{"formula": "ZnLi₃", "sg": "P6̄m2, No. 187", "xc": "PBEsol", "density of states N(E) averaged over approximately E_F ± 0.2 eV [states/eV per atom]": 0.379, "average Fermi velocity [10⁵ m/s]": 8.150, "direction-averaged Drude plasma frequency [eV]": 6.984, "basal-plane Drude plasma energy ħω_p [eV]": 7.335, "c-axis Drude plasma frequency [eV]": 6.224, "direction-averaged ρλ [10⁻¹⁶ Ω m²]": 9.449}
{"formula": "In₂AuPd", "sg": "P3̄m1, No. 164", "xc": "OFR2", "density of states N(E) averaged over approximately E_F ± 0.2 eV [states/eV per atom]": 0.412, "average Fermi velocity [10⁵ m/s]": 9.365}
{"formula": "Ru₂Mo₃Cr", "sg": "R3̄m, No. 166", "case": "(112̄0)-plane biaxial strain: -1.2%", "xc": "HSE06", "density of states N(E) averaged over approximately E_F ± 0.2 eV [states/eV per atom]": 0.508, "total energy per atom referenced to zero strain [meV/atom]": 6.263, "mean biaxial stress (tension positive) [GPa]": -5.918}
{"formula": "PbSi₃", "sg": "P3m1, No. 156", "case": "using the SnSi₃ cell parameters", "xc": "LDA", "density of states N(E) averaged over approximately E_F ± 0.2 eV [states/eV per atom]": 0.192, "average Fermi velocity [10⁵ m/s]": 3.999}
{"formula": "VS", "sg": "Pnma", "case": "+2.25% shear strain between [001] and [100]", "xc": "LDA", "density of states N(E) averaged over approximately E_F ± 0.2 eV [states/eV per atom]": 0.897, "total energy per atom referenced to zero strain [meV/atom]": 3.218, "shear component of the stress tensor [GPa]": 3.562}
{"formula": "HfSTe", "sg": "P63mc", "xc": "SCAN+rVV10", "density of states N(E) averaged over approximately E_F ± 0.2 eV [states/eV per atom]": 0.187}
{"formula": "TiAl3-type InPd₃", "sg": "I4/mmm, No. 139", "xc": "PBEsol", "density of states N(E) averaged over approximately E_F ± 0.2 eV [states/eV per atom]": 0.433, "average Fermi velocity [10⁵ m/s]": 6.090}
{"formula": "NaMgAgF6", "sg": "P312", "xc": "HSE06", "remark": "doubtful: a missing or small moment may come from starting with too little spin, or none", "density of states N(E) averaged over approximately E_F ± 0.2 eV [states/eV per atom]": 1.028}